First-principles data

Formula  Space group  measured  Theory  Heat of formation [eV atom⁻¹]
HfZr5GaBi2  Amm2  -  PET-OMAD-S (machine-learned potential)  -0.47
SeTe2  R3m  -  LDA  0.03
ZrO2 (zirconium dioxide)  Pbcn  ZrO2 (phase not stated): formation enthalpy = -1097.5 kJ/mol (single crystal, 298.15 K, combustion calorimetry)  HSE06  -3.57
FeRhTa4  P4/mcc  -  r2SCAN  -0.16